At the MN12-SX level, In2GaTe3 (P-3m1) (+2% biaxial strain in the (0001) plane) shows a calculated band gap of 0.0 eV. At the PBEsol0+SOC level, Ba<sub>4</sub>SbI<sub>5</sub> (#12) shows a calculated band gap of 2.5 eV. According to HSE06, the Cu-Sn-Bi compound CuSnBi (#186) has a calculated band gap of 0.0 eV. According to LDA, the Ta-W compound TaW<sub>2</sub> (#67) has a calculated band gap of 0.0 eV.